## low quartz SiO2(10-10) with 7.6 vicinal silanols per square nanometre, etch step (*O)3Si(OH) + HF(g) → (*O)2SiF(OH) + *OH (HF breaking the Si-O back bond, with a neighbouring group of the surface as the proton's relay), periodic slab with a lateral area of 1.31 nm²
r2SCAN+rVV10 results
remark: this method missed its lab check on barriers
forward barrier from the adsorbed state: 2.08 eV
E(TS) − E(separated reactants): 1.40 eV
energy barrier for the reverse reaction: 1.60 eV

## β-Si3N4(0001) with OH and NH coverages of 6.0 and 6.0 nm⁻², etch step (*N)2(*NH)Si(OH) + H2O(g) + H2O(g) → (*N)2Si(OH)2···*NH2 + H2O(g) (H2O adding across the Si-N back bond (to *NH), with a second H2O as the proton's relay), periodic slab with a lateral area of 1.50 nm²
r2SCAN+rVV10 results
remark: this method missed its lab check on barriers; a higher saddle may lie on the way; the surface is metastable, as it has a lower form
forward barrier from the adsorbed state: 2.88 eV
E(TS) − E(separated reactants): 1.55 eV
reverse activation energy relative to the adsorbed products: 1.20 eV

## Ge(100)-(2×1):H, one H per surface dimer atom, reaction Ge-H* + Zr(NMe2)4 → Ge-Zr(NMe2)3* + HNMe2 (ligand exchange on a hydrogen-ended surface), 1.28 nm² slab cell
HSE06-D3(BJ)//r2SCAN+rVV10 results
remark: not checked against measurements
E_a (relative to the adsorbed state): 0.32 eV
apparent activation energy (TS relative to the separated reactants): -0.56 eV
reverse activation energy from the adsorbed products: 0.67 eV
E_a,overall incl. desorption (largest energy increase from any state to a later one): 0.42 eV

## amorphous Ta2O5 with a surface OH concentration of 4.7 per nm², reaction O-H* + O-Ta(NMe2)4* → (O)2Ta(NMe2)3* + HNMe2 (later ligand exchange; following O-H* + Ta(NMe2)5 → O-Ta(NMe2)4* + HNMe2; the grafted Ta is bonded to one O and one OH of the surface), 1.27 nm² slab cell
r2SCAN+rVV10 results
remark: this method missed its lab check on barriers; one patch of a glass that a learned potential made
activation barrier relative to the start of the reaction pathway: 0.00 eV
reverse activation energy from the adsorbed products: 0.89 eV
E_a,overall incl. desorption (largest energy increase from any state to a later one): 1.13 eV

## Si(100)-(2×1), with one H on each dimer atom, reaction Si-H* + NiCp2 → Si-Ni(C5H5)* + CpH (ligand exchange on a hydrogen-ended surface), 1.18 nm² cell
RPBE//r2SCAN+rVV10 results
remark: not checked against measurements; a spin crossing wasn't calculated; its electronic state is in doubt
E_a (relative to the adsorbed state): 1.02 eV
apparent activation energy (TS relative to the separated reactants): 1.38 eV
back-reaction barrier (largest minimum-to-saddle climb): 0.38 eV

## bare anatase TiO2(001), etch step *Ti + *OH + HCl(g) → *Ti-Cl + H2O(g) (HCl turning OH into H2O; once the site has reacted with 1 HCl), 1.28 nm² cell
rev-vdW-DF2//r2SCAN+rVV10 results
remark: not checked against measurements; a higher saddle may lie on the way; a lower path may exist; a spin crossing wasn't calculated; the path doesn't form the gaseous product; the saddle covers only a later part of the step; the surface is metastable, as it has a lower form
activation energy E_a, referenced to the adsorbed state: 0.12 eV
energy of the transition state relative to the isolated reactants: -0.16 eV

## hydroxylated α-Al2O3(0001), with 15.3 bridging OH per nm², reaction O-H* + (O)2AlEt* → (O)3Al* + C2H6 (later ligand exchange; following O-H* + AlEt3 → O-AlEt2* + C2H6 and then O-H* + O-AlEt2* → (O)2AlEt* + C2H6; the grafted Al is bonded to two O and one OH of the surface), 1.37 nm² cell
ωB97M-V//r2SCAN+rVV10 results
remark: r2SCAN+rVV10 missed its lab check on barriers
ΔE‡: 1.21 eV
reverse activation energy from the adsorbed products: 1.48 eV

## clean GaN(000-1) 2x2, Ga adatom model, reaction B(C2H5)3(g) → B(C2H5)2* + C2H5* (dissociative adsorption; B(C2H5)2 goes to the N rest atom and C2H5 to the Ga adatom) at an adatom and the nearest rest atom (bare Ga and bare N), 1.05 nm² slab cell
rev-vdW-DF2//r2SCAN+rVV10 results
remark: r2SCAN+rVV10 missed its lab check on barriers
E_a (relative to the adsorbed state): 0.44 eV
apparent activation energy (TS relative to the separated reactants): -0.49 eV
activation energy for the back reaction: 2.34 eV
overall energy barrier (largest rise from any state to a later one): 0.44 eV